DFT results

a free-standing (010) film of 6 cation layers cut from polar orthorhombic (Pca21) HfO2, polar axis c, with 2 NH3 taken up on each face per 26 Å² cell by HSE06 on r2SCAN+rVV10 geometries (remark: not checked against measurements) → surface energy (mean of both faces, relative to the crystal and free NH3 at 0 K) 0.79 J m-2, E_rel w.r.t. monoclinic P21/c bulk and NH3(g) at 0 K 288.2 meV per cation, energy of the parent bulk crystal relative to the bulk monoclinic (P21/c) phase 72.4 meV per cation, mean NH3 uptake energy per molecule, relative to the adsorbate-free film (negative if downhill) -0.936 eV
unsupported 5-cation-layer (111) slab cleaved from ferroelectric o-ZrO2 (Pca21), polar axis along c, under +3% biaxial strain, 1 OH⁻ adsorbed on the positive surface and 1 H⁺ on the negative surface per 49 Å² cell by LDA on r2SCAN+rVV10 geometries (remark: not checked against measurements) → surface energy (mean of both faces, relative to the equally strained crystal and free H2O at 0 K) 1.21 J m-2, energy relative to the bulk monoclinic (P21/c) phase without strain and free H2O at 0 K 503.4 meV per cation, excess energy of the equally strained parent bulk over the zero-strain bulk monoclinic polymorph (P21/c) 137.1 meV per cation, H2O adsorption energy per pair of charges placed on the faces, relative to the clean slab (negative if exothermic) -1.630 eV
aluminium [Fm-3m], (5 5 3) face, unreconstructed (111) vicinal by RPBE on rescaled PBEsol geometries (remark: not checked against measurements) → surface energy 0.84 J m-2; vs observed: Al (Fm-3m): mean surface energy 1.08 J/m² (at the melting point)
nickel monosilicide [Pnma], (0 1 0) face, axes: 5.2 × 3.4 × 5.6 Å by r2SCAN+rVV10//rev-vdW-DF2 (remark: not checked against measurements) → surface energy 2.26 J m-2
unsupported 6-cation-layer (001) slab cleaved from ferroelectric o-Hf0.5Zr0.5O2 (Pca21), polar axis c, Hf and Zr in alternate planes, at -1.5% biaxial strain, with 1 × (OH⁻ added on the positive face and H⁺ added on the negative face) per 26 Å² cell by one-shot HSE06 on r2SCAN+rVV10 orbitals and geometries (remark: not checked against measurements) → surface energy (mean of both faces, relative to the equally strained crystal and free H2O at 0 K) 1.23 J m-2, energy relative to the bulk monoclinic (P21/c) phase without strain and free H2O at 0 K 416.3 meV per cation, excess energy of the equally strained parent bulk over the zero-strain bulk monoclinic polymorph (P21/c) 88.9 meV per cation
free-standing α-Al2O3(0001) thin film (corundum, R-3c, 8 cation layers), indices for (a, b, c) = (4.8, 4.8, 13.0) Å, 3 H2O(ads) per 20 Å² on each side by r2SCAN on r2SCAN+rVV10 geometries (remark: the same calculation in r2SCAN+rVV10 missed its lab check) → surface energy (mean of both faces, relative to the crystal and free H2O at 0 K) -0.59 J m-2, mean H2O uptake energy per molecule, relative to the adsorbate-free film (negative if downhill) -1.021 eV
free-standing (100)-oriented anatase TiO2 film (I41/amd, 8 cation layers thick), before adsorption by r2SCAN+rVV10 (remark: not checked against measurements) → surface energy (mean of both faces) 0.97 J m-2, absolute vacuum-level difference between the two surfaces 0.00 eV
(11-20) slab in vacuum with 14 cation layers cleaved from bulk wurtzite ZnO (space group P6_3mc), before adsorption by PBEsol on r2SCAN+rVV10 geometries (remark: not checked against measurements) → surface energy (mean of both faces) 1.05 J m-2, relative energy (bulk P63mc wurtzite taken as zero) 135.7 meV per cation, absolute vacuum-level difference between the two surfaces 0.01 eV
VAl3 [I4/mmm], (213) surface, outer planes as cut: V/Al/Al/Al at depths of 0.0/0.4/0.7/1.1 Å, axes: 3.8 × 3.8 × 8.3 Å by optB88-vdW//rev-vdW-DF2 (remark: not checked against measurements) → surface energy (at mid-range chemical potentials) 2.21 J m-2
diplatinum silicide [I4/mmm], (1 0 1) face, outer planes as cut: Pt/Si/Pt/Pt at depths of 0.0/0.8/1.7/3.3 Å, axes: 4.0 × 4.0 × 6.0 Å by optB88-vdW//rev-vdW-DF2 (remark: not checked against measurements) → surface energy 1.41 J m-2
free-standing SnO2(100) (α-PbO2-type parent phase, Pbcn, No. 60, thickness of 6 cation layers), bare slab, Miller indices for a 4.7 × 5.7 × 5.2 Å cell by r2SCAN on r2SCAN+rVV10 geometries (remark: not checked against measurements) → surface energy (mean of both faces) 1.92 J m-2, E − E_bulk(rutile, P42/mnm) 648.3 meV per cation, energy of the bulk counterpart above bulk rutile (P42/mnm) 50.4 meV per cation, absolute vacuum-level difference between the two surfaces 0.00 eV
free-standing GeO2(100) thin film (rutile, P42/mnm, 10 cation layers), before adsorption by PBEsol on r2SCAN+rVV10 geometries (remark: not checked against measurements) → surface energy (mean of both faces) 1.03 J m-2, E − E_bulk(rutile, P42/mnm) 162.9 meV per cation, absolute vacuum-level difference between the two surfaces 0.00 eV
tantalum trialuminide [I4/mmm], (2 1 1) face, outer planes as cut: Ta/Al/Al/Al at depths of 0.0/0.4/0.8/1.3 Å, axes: 3.8 × 3.8 × 8.6 Å by rev-vdW-DF2 (remark: not checked against measurements) → surface energy (at mid-range chemical potentials) 2.72 J m-2, surface energy (Al-poor limit) 2.60 J m-2, surface energy (Al-rich limit) 2.84 J m-2
free-standing (110) film of 8 cation layers cut from zinc blende (F-43m) GaN, bare slab, Miller indices for a 4.5 × 4.5 × 4.5 Å cell by one-shot HSE06 on r2SCAN+rVV10 orbitals and geometries (remark: not checked against measurements) → surface energy (mean of both faces) 1.94 J m-2, relative energy (bulk P63mc wurtzite taken as zero) 450.8 meV per cation, energy of the crystal that it was cut from relative to the bulk wurtzite (P63mc) phase 17.9 meV per cation
a free-standing (110) film of 16 cation layers cut from rock salt (Fm-3m) MgO, bare by PBEsol on r2SCAN+rVV10 geometries (remark: not checked against measurements) → surface energy (mean of both faces) 2.37 J m-2, energy relative to the bulk rock salt (Fm-3m) phase 228.7 meV per cation, absolute vacuum-level difference between the two surfaces 0.00 eV
Rh2Si [Pnma], (1 1 0) face, outer planes as cut: Rh/Rh/Si/Si at depths of 0.0/0.4/0.6/0.8 Å, axes: 5.5 × 3.9 × 7.4 Å by r2SCAN+rVV10//rev-vdW-DF2 (remark: not checked against measurements) → surface energy 2.62 J m-2